{"compound": "exchange reaction MoOCl3(g) + AlH(CH3)2(g) → MoH(O)Cl2(g) + Al(CH3)2Cl(g)", "method": "ωB97X-D3(BJ)", "Mo–Cl bond distance (reacting bond, first reactant) [Å]": 2.24, "Mo–Cl Mayer bond order in the first reactant (reacting bond)": 1.09, "first reactant's Hirshfeld charge on molybdenum [e]": 0.76, "length of the reacting Al–H bond in the second reactant [Å]": 1.59, "MBO of the reacting Al–H bond in reactant 2": 0.94, "Hirshfeld charge at the Al center of the second reactant [e]": 0.55}
{"compound": "gas-phase protonolysis TS for MoCl4 + N2H4 → Mo(NH2NH)Cl3 + HCl", "system": "on the triplet surface", "method": "ωB97X-D3(BJ)", "r(Mo–Cl) for the bond being broken [Å]": 2.67, "Mo–Cl Mayer BO (bond being broken)": 0.42, "r(H–N) for the bond being broken [Å]": 1.68, "H–N Mayer BO (bond being broken)": 0.10, "distance between the Mo and N atoms of the bond being made [Å]": 2.04, "BO_Mayer(Mo–N) of the forming bond": 1.30}
{"compound": "transition structure for the gas-phase conversion of MoCl5 and SiH(NH2)3 into MoHCl4 and SiCl(NH2)3", "system": "doublet path; second reactant: a molecular model of a hydride on nitride; surface modeled: silicon nitride", "method": "ωB97X-D3(BJ)", "r(Mo–Cl) for the bond being broken [Å]": 2.47, "Mo–Cl Mayer BO (bond being broken)": 0.69, "r(Si–H) for the bond being broken [Å]": 1.69, "Si–H Mayer BO (bond being broken)": 0.31, "distance between the Mo and H atoms of the bond being made [Å]": 1.73, "BO_Mayer(Mo–H) of the forming bond": 0.56}
{"compound": "the transition state of the gas-phase protolysis MoO2Cl2 + N2H4 → MoO2(NH2NH)Cl + HCl", "system": "singlet path", "method": "ωB97X-D3(BJ)", "r(Mo–Cl) for the bond being broken [Å]": 3.69, "Mo–Cl Mayer BO (bond being broken)": 0.07, "r(H–N) for the bond being broken [Å]": 1.09, "H–N Mayer BO (bond being broken)": 0.73, "distance between the Mo and N atoms of the bond being made [Å]": 2.10, "BO_Mayer(Mo–N) of the forming bond": 1.10}